1. C4HfWZr2 (P63mc, no. 186): r2SCAN theoretical density 10.20 g/cc, energy relative to the most stable decomposition products 26 meV atom⁻¹, cohesive energy 7.81 eV per atom, density of states at the Fermi energy 0.06 per eV per atom
2. Cd2FeTi2 (I4/mmm, no. 139): r2SCAN theoretical density 7.28 g/cc, energy relative to the most stable decomposition products 36 meV atom⁻¹, cohesive energy 3.32 eV per atom, density of states at the Fermi energy 0.79 per eV per atom
3. HfN4NaTi2 (P3m1, no. 156): r2SCAN theoretical density 6.57 g/cc, cohesive energy 6.08 eV per atom, density of states at the Fermi energy 0.298 per eV per atom
4. CuPd7S8 (P2/m, no. 10): r2SCAN theoretical density 6.40 g/cc, energy relative to the most stable decomposition products 10 meV atom⁻¹, cohesive energy 3.95 eV per atom, density of states at the Fermi energy 0.26 per eV per atom
5. BaCa2H6 (P4/nmm, no. 129): r2SCAN theoretical density 2.77 g/cc, cohesive energy 2.88 eV per atom
6. Ag2CsO4V (I-42d, no. 122): r2SCAN+rVV10 theoretical density 6.11 g/cc, cohesive energy 4.48 eV per atom
7. Hf7IO16 (P1), no spin: r2SCAN theoretical density 9.86 g/cc, cohesive energy 7.06 eV per atom
8. AlF5Li2 (Cmcm, no. 63): r2SCAN theoretical density 2.63 g/cc, energy relative to the most stable decomposition products 19 meV atom⁻¹, cohesive energy 4.92 eV per atom
9. AlAuPt2 (P4/mmm, no. 123): r2SCAN theoretical density 16.66 g/cc, cohesive energy 5.25 eV per atom, density of states at the Fermi energy 0.236 per eV per atom
10. BaGa2Se4 (Cccm, no. 66): r2SCAN theoretical density 4.78 g/cc, energy relative to the most stable decomposition products -37 meV atom⁻¹, cohesive energy 3.83 eV per atom; vs lab value: density = 4.78 g/cm³ (SrAl2Se4 type, directly measured density)
11. Mg5O8Sc2 (Immm, no. 71): r2SCAN theoretical density 3.60 g/cc, cohesive energy 5.77 eV per atom
12. BrCd2HS2 (P21/m, no. 11): r2SCAN+rVV10 theoretical density 4.21 g/cc, energy relative to the most stable decomposition products 32 meV atom⁻¹, cohesive energy 2.76 eV per atom